First-principles data

| Compound | Symmetry | System | Theory | Remark | Result |
|---|---|---|---|---|---|
| Ag3NbTe2Se2 | Cmm2 | (110) surface | the study of adsorption in HSE06 (starting from r2SCAN+rVV10's structures) | - | E_ads(H) from HSE06 1.08 eV |
| Sn3Au3K | Pmmn, No. 59 | (121) surface plane | the study of adsorption in HSE06 (starting from r2SCAN's structures) | - | E_ads(H) from HSE06 -0.10 eV |
| Hf6In2N | P-3m1 | (10-10) surface | the study of adsorption in HSE06 (starting from r2SCAN's structures) | - | E_ads(H) from HSE06 -1.09 eV; E_ads(N) from HSE06 -3.00 eV; hydrogen adsorption energy minus nitrogen adsorption energy with the HSE06 hybrid functional 1.91 eV |
| Zr2S | Pnnm | (010) surface | the study of adsorption in HSE06 (starting from r2SCAN's structures) | - | E_ads(H) from HSE06 -1.35 eV |
| In3AgSb2Te2 | P-4m2, No. 115 | (100) surface plane, slab: large | the study of adsorption in HSE06 (starting from r2SCAN+rVV10's structures) | - | E_ads(H) from HSE06 0.36 eV |
| ZnNi4O5 | C2/m | (31-2) surface | the study of adsorption in HSE06 (starting from r2SCAN's structures) | - | E_ads(H) from HSE06 1.01 eV |
| Al3BC3 | P63/mmc, No. 194 | (10-10) surface plane | the study of adsorption in HSE06 (starting from r2SCAN's structures) | - | E_ads(H) from HSE06 -0.03 eV |
| zircon-type ScVO4 | I41/amd | (100) surface | the study of adsorption in HSE06 (starting from r2SCAN's structures) | - | E_ads(H) from HSE06 -0.33 eV |
| ZrTi3N4 | Cmmm | (201) surface | the study of adsorption in HSE06 (starting from r2SCAN's structures) | - | E_ads(H) from HSE06 -0.17 eV; E_ads(Cl) from HSE06 -2.22 eV; hydrogen adsorption energy minus chlorine adsorption energy with the HSE06 hybrid functional 2.05 eV |
| SnAg3Li3 | R3m, No. 160 | (0001) surface plane | the study of adsorption in HSE06 (starting from r2SCAN+rVV10's structures) | - | E_ads(H) from HSE06 0.19 eV |
| Hf5Sc3N8 | R-3m, No. 166 | (01-12) surface plane | the study of adsorption in HSE06 (starting from r2SCAN's structures) | on one of two sides that nearly tie | E_ads(H) from HSE06 -0.596 eV |
| K5GeAs3 | Pnma, No. 62 | (100) surface plane | the study of adsorption in HSE06 (starting from r2SCAN's structures) | at this coverage | E_ads(H) from HSE06 0.35 eV; hydrogen adsorption energy minus sulfur adsorption energy with the HSE06 hybrid functional 1.59 eV |
| Li5GeAs3 | C2/c, No. 15 | (100) surface plane | the study of adsorption in HSE06 (starting from r2SCAN's structures) | at this coverage | E_ads(H) from HSE06 0.06 eV; hydrogen adsorption energy minus sulfur adsorption energy with the HSE06 hybrid functional 0.40 eV |
| Nb6InAl | Pm-3 | (100) surface | the study of adsorption in HSE06 (starting from r2SCAN's structures) | - | E_ads(H) from HSE06 -1.067 eV |
| CaNb2O4 | Pbcm | (010) surface | the study of adsorption in HSE06 (starting from r2SCAN's structures) | at this coverage | E_ads(H) from HSE06 0.61 eV |
| Ru2B3 | P63/mmc, No. 194 | (10-10) surface plane | the study of adsorption in HSE06 (starting from r2SCAN's structures) | - | E_ads(H) from HSE06 -0.624 eV; ΔE_ads(CO) at the HSE06 level -2.41 eV; atomic hydrogen adsorption energy minus CO adsorption energy with the HSE06 hybrid functional 1.79 eV |
| La2CSe | R-3m | (10-14) surface, slab: large | the study of adsorption in HSE06 (starting from r2SCAN's structures) | at this coverage | E_ads(H) from HSE06 -1.11 eV |
| Ti4HfN4 | I4/m, No. 87 | (310) surface plane | the study of adsorption in HSE06 (starting from r2SCAN's structures) | - | E_ads(H) from HSE06 -0.703 eV |
| Cu2CdSiTeS3 | Cm | (010) surface | the study of adsorption in HSE06 (starting from r2SCAN's structures) | at this coverage | E_ads(H) from HSE06 0.83 eV |
| Hf2N2S | P-3m1, No. 164 | (0001) surface plane | the study of adsorption in HSE06 (starting from r2SCAN+rVV10's structures) | at this coverage | E_ads(H) from HSE06 1.02 eV |
| Y2MgTe4 | Fd-3m | (100) surface, slab: large | the study of adsorption in HSE06 (starting from r2SCAN's structures) | at this coverage | E_ads(H) from HSE06 0.58 eV |
| ordered W0.25Mo0.75Se2 | P-6m2, No. 187 | (11-216) surface plane | the study of adsorption in HSE06 (starting from r2SCAN+rVV10's structures) | - | E_ads(H) from HSE06 -0.83 eV |
| In2Nb5 | C2/m, No. 12 | (100) surface plane | the study of adsorption in HSE06 (starting from r2SCAN's structures) | - | E_ads(H) from HSE06 -1.23 eV; E_ads(N) from HSE06 -3.25 eV; hydrogen adsorption energy minus nitrogen adsorption energy with the HSE06 hybrid functional 2.02 eV |
| PrCuO2 | R-3m | (01-12) surface | the study of adsorption in HSE06 (starting from r2SCAN's structures) | - | E_ads(H) from HSE06 1.03 eV |
| Ni6LaSi4 | P-6m2, No. 187 | (20-21) surface plane | the study of adsorption in HSE06 (starting from r2SCAN's structures) | - | E_ads(H) from HSE06 -0.85 eV; ΔE_ads(CO) at the HSE06 level -1.849 eV; atomic hydrogen adsorption energy minus CO adsorption energy with the HSE06 hybrid functional 0.99 eV |
| MoGa2 | Cmcm | (010) surface | the study of adsorption in HSE06 (starting from r2SCAN's structures) | - | E_ads(H) from HSE06 -0.31 eV; E_ads(S) from HSE06 -1.17 eV; hydrogen adsorption energy minus sulfur adsorption energy with the HSE06 hybrid functional 0.86 eV |
| CuBiP2Se6 | R-3, No. 148 | (0001) surface plane | the study of adsorption in HSE06 (starting from r2SCAN+rVV10's structures) | - | E_ads(H) from HSE06 1.17 eV |
| Zr4Pt2N | Fd-3m | (111) surface | the study of adsorption in HSE06 (starting from r2SCAN's structures) | - | E_ads(H) from HSE06 -1.117 eV |
| Hf2ZrGaN | Cmcm | (130) surface | the study of adsorption in HSE06 (starting from r2SCAN's structures) | - | E_ads(H) from HSE06 -1.31 eV |
| Sc6TeO12 | R-3 | (0001) surface | the study of adsorption in HSE06 (starting from r2SCAN's structures) | - | E_ads(H) from HSE06 0.33 eV |
| CeCa2O4 | Pbam, No. 55 | (010) surface plane | the study of adsorption in HSE06 (starting from r2SCAN's structures) | - | E_ads(H) from HSE06 -0.22 eV |
| CuPt-ordered Ga0.5Al0.5As | R3m, No. 160 | (11-20) surface plane | the study of adsorption in HSE06 (starting from r2SCAN+rVV10's structures) | - | E_ads(H) from HSE06 0.73 eV |